{"formula": "Sc3LiNa2N3Cl3", "sg": "No. 8", "xc": "HSE06", "remark": "doubtful: it includes the strain energy of another functional's geometry", "ΔE_mix vs. R3m NaScNCl and R3m LiScNCl [meV atom⁻¹]": -0.841}